{"formula": "ordered MgSnAs0.5P1.5", "sg": "C2", "case": "(11-1) face, outermost layer MgSnP2, subsurface MgSnAsP, from the bulk band edges", "xc": "r2SCAN+rVV10", "EA [eV]": 3.87}